We ran DFT-LDA on substoichiometric polar Pca2_1 HfO2 with uncompensated oxygen vacancies occupying 6.25% of the O sublattice (stress-free, Hf32O60 cell, uniform polarization reversal with oxygen crossing the cation planes, through Pbcm) (remark: the same calculation in r2SCAN+rVV10 missed its lab check; real films switch at far lower fields) and found that its intrinsic coercive field from the path's steepest slope (forward) is 12.2 MV/cm and its intrinsic coercive field from the path's steepest slope (backward) is 12.2 MV/cm. We ran r2SCAN meta-GGA on wurtzite-structure GaN with 8.33% of its cation sites occupied by Sc ((0001) film at +1% biaxial strain, one quasi-random Ga44Sc4N48 cell, uniform polarization reversal through the layered hexagonal structure) (remark: the same calculation in r2SCAN+rVV10 missed its lab check; real films switch at far lower fields) and found that its intrinsic coercive field from the path's steepest slope (forward) is 37.2 MV/cm and its intrinsic coercive field from the path's steepest slope (backward) is 37.3 MV/cm.